ωB97X-D3(BJ) run on pre-reaction complex of the gas-phase protolysis AlH(CH3)(NH2) + NH3 → AlH(NH2)2 + CH4, 2S+1 = 1 finished: ΔS(298 K, 1 bar) relative to separated reactants = -128.9 J/(mol K), net Hirshfeld charge on the first reactant moiety = -0.30 e
r2SCAN+rVV10 run on amorphous InGaZnO4 surface carrying 6.9 × 10¹⁴ OH/cm², gain peak (mostly the O-H stretch of hydrogen-bonded OH bonded to Ga and In) in the infrared difference spectrum (after less before, reacting groups only, field normal to the surface, 20 cm-1 line width) of the step O-AlCl2* + H2O → O-AlCl(OH)* + HCl (earlier: AlCl3 monomer binds at O-H and loses Cl as HCl), lateral cell size 1.2 nm² (remark: not checked against measurements; one small patch, and a learned potential made the glass; noisy force constants; the product may have lower forms) finished: integrated absorption intensity A gained per cell, as for one IR line of equal height = 14 km/mol
G0W0@ωB97X-D3(BJ)//ωB97X-D3(BJ) run on gaseous CoMe(CO)3, name: tricarbonyl(methyl)cobalt (remark: not checked against measurements; a ground state's spin is unsure) finished: binding energy of occupied level 13 counted down from the HOMO, degenerate levels counted once = 19.2 eV, binding energy of occupied level 14 counted down from the HOMO, degenerate levels counted once = 19.6 eV, binding energy of occupied level 15 counted down from the HOMO, degenerate levels counted once = 21.7 eV, binding energy of occupied level 16 counted down from the HOMO, degenerate levels counted once = 35.2 eV
PBEsol on HSE06 geometries run on wurtzite GaN in #186, pair made of substitutional Cd on the Ga site and substitutional In on the Ga site, charge +1, spin 1, about C1 symmetry, nucleus: Ga with 4 N at 1.93 to 1.94 Å, 3.89 Å from the atom with the most spin finished: Voronoi atomic spin population ρ = 0.000 electrons
HISS run on interstitial H near the interface of HfO2/SiO2 on Si(110), 0.1 Å into the Si from interface 1, the upper (110) face of Si against SiO2, bonded to 1 O at charge +1, bonded to 1 Si at charge -1 (remark: one site in one model; shallow levels aren't counted; its depth differs with its charge) finished: charge state of lowest formation energy with EF at the silicon valence band edge = 1 e, equilibrium charge state at EF = EC in Si = -1 e
DD-PBE0 on HSE06 geometries run on HfZrO4 in Pc, Mg on Hf's site next to W on Hf's site, polar orthorhombic phase, Hf and Zr in alternate (001) planes, charge +1, spin 1/2, about C1 symmetry, nucleus: W with 7 O at 1.77 to 2.27 Å, part of the defect, 3.77 Å from the atom with the most spin finished: Voronoi atomic spin population ρ = 0.000 electrons
r²SCAN run on baddeleyite-type HfO2, pair made of substitutional Sc on the Hf site and substitutional Ta on the Hf site, lowest-energy configuration for each charge state (remark: not checked against measurements) finished: lowest principal elastic dipole moment at charge 0 (positive sign: defect expands the lattice) = -6.3 eV, intermediate principal elastic dipole component, charge 0 (sign convention: positive = expansive) = -4.4 eV, highest principal component of the elastic dipole tensor, P_max (charge state 0, positive for expansion of the host) = -4.0 eV
r2SCAN on r2SCAN+rVV10 geometries run on adsorbate-free cubic-phase TaN(100) with structural distortion, surface N atom (bonded to 4 Ta, and to Si of the adsorbate; 0.3 Å above the adsorbate-free surface's top heavy atom) beside intact adsorbed SiH2Cl2, θ = 0.65 nm⁻² (remark: the thin slab distorts; the surface is metastable, as it has a lower form; at best metastable, as a reacted form is lower) finished: ground-state Bader charge of N = -1.90 e, net Bader charge of the core-ionized nitrogen atom, core-hole charge included = -1.56 e
r2SCAN+rVV10//rev-vdW-DF2 run on the reaction HCOOH* → COOH* + H* on Rh(211) precovered with 1.7 (EtCp) per nm², 1.78 nm² cell (remark: the same calculation in rev-vdW-DF2 missed its lab check on clean surfaces' barriers; the slab's lower magnetic state isn't used; the clean surface's cell may differ in width) finished: transition-state energy relative to that on the clean surface, both referenced to the gas phase = 0.01 eV
binary-encounter-Bethe (BEB) theory on G0W0 levels//ωB97X-D3(BJ) run on gaseous PtMe3, name: trimethylplatinum (remark: not checked against measurements) finished: electron-impact total ionization cross section (TICS) at 8 eV = 0.0544 Å², electron-impact total ionization cross section (TICS) at 10 eV = 0.495 Å², electron-impact total ionization cross section (TICS) at 12 eV = 1.51 Å², electron-impact total ionization cross section (TICS) at 15 eV = 3.68 Å², electron-impact total ionization cross section (TICS) at 20 eV = 7.86 Å², electron-impact total ionization cross section (TICS) at 30 eV = 13.3 Å²
LAK on r2SCAN geometries run on amorphous phase of In-Ga-Zn-O with 1:4:1 cation stoichiometry, O atom (bonded to 2 Ga and 1 Zn at 1.85 to 1.97 Å), pristine structure from quench run 6 (remark: such values missed their lab check; a learned potential made the glass) finished: electric quadrupole coupling constant C_Q of the O-17 nucleus = 4.52 MHz
r2SCAN+rVV10 run on bare Ni(111), C atom (in CO; bonded to O, and to 3 Ni of the surface) of the adsorbed product of the step CoCp(CO)2 → Co(C5H5)(CO)* + CO*, coverage 1.20 per nm² (remark: the product may have lower forms) finished: carbon–oxygen bond length = 1.18 Å, shortest adsorbate–surface C–Ni distance = 1.92 Å, maximum C–Ni bond distance to the substrate = 1.94 Å, vertical position with respect to the top non-H surface atom prior to adsorption = 1.4 Å
r2SCAN+rVV10 run on ZnMgSe2 in #115, substitutional Sb on the Mg site, chemically ordered alloy finished: μ_Sb in the PAW sphere at defect charge state q = 0 = 0.30 Bohr magnetons
GGA-PBEsol run on perovskite SrZrO3:La,Na (1 La_Sr + 1 Na_Sr per 8 f.u.), configuration: lowest-energy found, stress: none, space group: Pm, axes: pseudocubic (a ≤ b ≤ c) (remark: not checked against measurements) finished: unit-cell edge length a = 4.078 Å, lattice constant b = 4.079 Å, unit cell parameter c = 4.085 Å, cell volume per formula unit = 67.94 Å3, mean interoctahedral B–X–B bond angle = 153.9 °, maximum absolute deviation of the lattice angles α, β, γ from 90° = 0.7 °
GGA-PBEsol run on Co diffusion along the Σ27 (115)[1-10] symmetric tilt grain boundary in fcc Cu (remark: the same calculation in r2SCAN missed its lab check) finished: vacancy-mediated migration barrier of substitutional Co on Cu sites along [1-10], as an Co–vacancy pair = 0.57 eV, vacancy-mediated migration barrier of substitutional Co on Cu sites along [55-2], as an Co–vacancy pair = 0.81 eV, Em^[1-10] (Co interstitial/interstitialcy) = 0.41 eV
DD-r2SCAN run on A-La2O3, substitutional C on the O site, spin-polarized, total moment 0 μB at charge state +6 and 1 μB at charge state +5, not the lowest-energy structure but a metastable one at charge state +5 (remark: it has rearranged away from the named sites; one charge is never the lowest (negative U); an unsure charge correction; such values missed their lab check) finished: relaxation energy in charge state +6, from the equilibrium geometry of charge state +5 = 1.12 eV, relaxation energy in charge state +5, from the equilibrium geometry of charge state +6 = 1.23 eV
rev-vdW-DF2 run on Al(CH3CH(CH2)CH3)3Cl* → Al(CH3CH(CH2)CH3)2Cl* + CH3CH(CH2)CH3* on the Al-terminated Ni2Al3(10-11) surface (remark: this method missed its lab check; an earlier saddle may be higher) finished: energy barrier for the surface reaction from the adsorbed initial state = 0.46 eV
r2SCAN+rVV10 run on zinc-blende ZnS(110), with one H2S for each top Zn, a third of them split into SH and H, Cl atom (bonded to Zn of the surface; accepting 2 H bonds from S) of reacted HCl (split into Cl (on Zn) and H (on S)), coverage 0.82 per nm² (remark: the surface is metastable, as it has a lower form; other products may be lower) finished: Cl–Zn bond length to the surface = 2.31 Å, length of the shortest hydrogen bond accepted from S (H to acceptor) = 2.11 Å, vertical position with respect to the top non-H surface atom prior to adsorption = -0.2 Å
ωB97X-D3(BJ) run on protolytic elimination of HF from RuH2(O)F2 + H2 to form RuH3(O)F in the gas phase finished: r(H–F) for the bond formed in the second product = 0.93 Å, Mayer's bond order for the new hydrogen-fluorine bond in the second-listed product = 0.97
LC-ωPBE-D3(BJ)/SMD//B3LYP-D4 run on aqueous cleavage of the Sn-O bond of Sn(CH3)(OH)2-OSn(OH)2CH3 (a cluster model of a tin-oxo resist) by water (helped by NH3), 3 extra explicit H2O, [etchant] = 1 M, hydrolysis pathway (remark: this method missed its lab check; includes the metal's uptake of water; the metal may hold too few waters; forms with a further bridge, which can be much lower, were left out) finished: ΔG of the reactant complex vs. separated reactants (25 °C) = -34.8 kJ mol⁻¹, Gibbs energy of activation Δ‡G from separated reactants (tin–oxygen bond cleavage, T = 25 °C) = 1.8 kJ mol⁻¹, free energy of the product complex with respect to the isolated reactants at 25 °C = -19.3 kJ mol⁻¹
HSE06 run on near-interface Ga dangling bond (three N neighbours) with an extra H, HfO2 on GaN(0001), depth 0.7 Å in the GaN, Ga-polar (0001) face against HfO2, interface 1 (remark: one site in one model; a lower structure may be missing; a form with H as a separate proton is probably lower; not checked against measurements) finished: energy released on binding a free H atom, with the defect in charge state 0 both before and after = 3.48 eV, H BE w.r.t. isolated atom (Fermi level at GaN VB maximum, positive = bound) = 0.60 eV
RPBE on r2SCAN geometries run on RuSi in #221, vacancy-mediated Zn diffusion, occupying the Ru lattice site, associated with a missing Ru atom (remark: not checked against measurements) finished: solute–vacancy binding energy (positive = attractive) = 0.17 eV
ωB97X-D3(BJ) run on the gas-phase protolysis Ti(CH3)Cl3 + CH3CH(CH3)OH → Ti(CH3CH(CH3)O)Cl3 + CH4 finished: entropy change of the reaction at 298 K and 1 bar = -30.2 J/(mol K), ΣZPE(products) − ΣZPE(reactants) = 0.8 kJ mol⁻¹
HSE06 run on an O vacancy near the interface of orthorhombic HfO2(100) on amorphous SiO2, 5.7 Å into the orthorhombic HfO2 from interface 2, at a site bonded to 3 Hf (remark: one site in one model; a metastable level; this method missed its lab check) finished: ε(0/-1) − E_VBM (orthorhombic HfO2) = 5.35 eV, (0/-1) CTL below the CBM of orthorhombic HfO2 = 0.68 eV, Fermi level above the amorphous SiO2 VBM at which charge states 0 and -1 have equal formation energy = 5.75 eV, CTL (0/-1) depth below the a-SiO2 CBM = 1.73 eV, ε(-1/-2) − E_VBM (orthorhombic HfO2) = 5.29 eV, (-1/-2) CTL below the CBM of orthorhombic HfO2 = 0.74 eV
r²SCAN run on Al2Pt in #225, suspended 1.05 nm diameter [110]-oriented nanowire, modeled as a periodic Al14Pt7 cell of 21 atoms (remark: this method missed its lab check on elements' work functions; partly reconstructed from the ideal cut) finished: WF = 4.27 eV
RPBE//rev-vdW-DF2 run on the reaction Al(dmap)Cl* → Al(dmap)* + Cl* on Al/Cu-terminated η2-CuAl(001) (axes b < c < a), dmap: 1-dimethylamino-2-propoxide (remark: this method puts whole depositions too far uphill) finished: ΔE_rxn (species adsorbed separately) = 0.00 eV
rev-vdW-DF2//r2SCAN+rVV10 run on Ge(100)-(2×1), with one OH and one H on each dimer, and every OH on the same side of the row, reaction O-H* + Zr(NMe2)4 → O-Zr(NMe2)3* + HNMe2 (first ligand exchange), 1.28 nm² cell (remark: r2SCAN+rVV10 missed its lab check on barriers; no saddle was found; the barrier from the intact adsorbed state is unknown) finished: overall activation energy, largest rise from any state to a later one, with desorption included = 0.84 eV
r²SCAN run on Zn2SnO4 (P4122) with Ce on 12.5% of the Zn sites (3.1×10²¹ cm⁻³), periodic array of neutral dopants, site beside 4 O, at the undoped r2SCAN lattice, no spin-orbit coupling (remark: not checked against measurements) finished: mean energy of the minority-spin Ce f level in the conduction band (above the valence band edge) = 5.57 eV, bottom of the minority-spin Ce f level in the conduction band (above the valence band edge) = 5.02 eV, top of the minority-spin Ce f level in the conduction band (above the valence band edge) = 6.89 eV, filling of the minority-spin Ce f level in the conduction band = 0.0 %, share on Ce of the minority-spin Ce f level in the conduction band = 78 %
r2SCAN ΔSCF on r2SCAN+rVV10 geometries run on Al2O3 (amorphous, bare surface), Cl atom (bonded to B) of intact adsorbed BCl3, θ = 0.90 nm⁻² (remark: its lab check passed, but had no case like this; one small patch, and a learned potential made the glass; at best metastable, as a reacted form is lower; a bond of the surface opens) finished: Cl 2p3/2 core-level binding energy (CLBE, from the surface's pre-adsorption vacuum level, aligned to one measured peak) = 205.19 eV
r2SCAN+rVV10 on r2SCAN geometries run on H/Mo(110) at a coverage of 3.6 atoms/nm², recoil ejection of MoH from the surface, kick along the outward normal to the group MoH as a whole with ligands that it shared with its neighbours, which has 10 Mo-Mo and 2 H-Mo bonds to the surface and whose Mo lies 1.07 Å below the highest atom, 0.84 nm² cell at 0 K (remark: the same calculation in r2SCAN missed its lab check on differences between elements' cohesive energies) finished: unrelaxed removal energy of neutral MoH (all atoms fixed) = 9.03 eV
r²SCAN run on amorphous indium-gallium oxide (3:1 In:Ga), O atom (bonded to 4 In; 3.56 Å from the defect) at an O vacancy holding one H (charge +1; as H on metal; the missing O was bonded to 3 In and 1 Ga; nearest metals In at 2.0 Å, In at 2.4 Å, Ga at 2.5 Å, In at 2.6 Å and In at 2.8 Å) (remark: not checked against measurements; a learned potential made the glass; includes a lasting rearrangement of the glass; without the cell's charged background, about 0.2 eV higher per unit of positive charge; with the core hole its sign may differ) finished: initial-state contribution to the O 1s binding energy shift from the average over O atoms in the defect-free film = 0.09 eV, initial-state chemical shift of the O 1s XPS binding energy from the same atom's defect-free value = -0.03 eV
r2SCAN+rVV10 run on adsorbate-free Ru(0001), band of the antisymmetric deformation of CH3 bonded to N (the lower in wavenumber of 2 such; 2 modes per cell) at the reacting site after the step Ti(NMe2)4 → Ti(NMe2)3* + NMe2*, lateral cell size 1.0 nm² (remark: not checked against measurements; the product may have lower forms) finished: IR band intensity per simulation cell (electric field along the surface normal) = 0.6 km/mol